Simulation summary

PbCl2 [Fm-3m] by DFT (PBEsol) -> lattice constant a 6.913 Å, density 5.590 g/cm³, mean distance to the nearest neighbour 2.994 Å, shortest distance between two atoms 2.994 Å; vs measured: PbCl2 (cotunnite, Pnma): density 5.8 g/cm³ (298 K)
SnSiC2 [P3m1, trigonal], Pb-for-Sn substitution (Pb_Sn) (site 2 of 3), on 1 of 9 sublattice sites by DFT (PBE) -> lattice constant a 3.357 Å, lattice constant c 16.57 Å, mean distance from the doped site to its 4 nearest neighbours 2.213 Å, change in volume per atom 0.790 %
orthorhombic PtSi [Pnma], Ge substituting for Si, 12.5% Ge by DFT (PBEsol) -> lattice constant a 5.601 Å, lattice constant b 3.622 Å, lattice constant c 5.935 Å, mean distance from the doped site to its 8 nearest neighbours 2.650 Å, change in volume per atom 1.086 %
Ba2ZrSnO6 [Fm-3m, cubic] by DFT (PBEsol) -> lattice constant a 8.319 Å, density 6.698 g/cm³, mean distance to the nearest neighbour 2.249 Å, mean distance from Ba to its 12 nearest neighbours 2.941 Å
MgCdTe2 [R3m, rhombohedral], Ga-for-Cd substitution (Ga_Cd), on 1 of 7 sublattice sites by DFT (PBE) -> lattice constant a 4.652 Å, lattice constant c 22.67 Å, mean distance from the doped site to its 4 nearest neighbours 2.819 Å, change in volume per atom 0.067 %
HfTa4C5 [C2/m, monoclinic], B-for-C substitution (B_C) (next to 6 Ta), on 1 of 15 sublattice sites by DFT (PBEsol) -> lattice constant a 10.50 Å, lattice constant b 3.164 Å, lattice constant c 7.758 Å, mean distance from the doped site to its 6 nearest neighbours 2.249 Å, change in volume per atom 0.544 %
BaFe2Al9 [P6/mmm], Cu substituting for Fe, 25% Cu by DFT (PBEsol) -> lattice constant a 7.946 Å, lattice constant c 3.951 Å, mean distance from the doped site to its 9 nearest neighbours 2.521 Å, change in volume per atom 0.689 %
ScGa2YN4 [P-42m, tetragonal] by DFT (PBEsol) -> lattice constant a 4.779 Å, lattice constant c 4.767 Å, density 5.024 g/cm³, mean distance to the nearest neighbour 2.035 Å, mean distance from Y to its 4 nearest neighbours 2.198 Å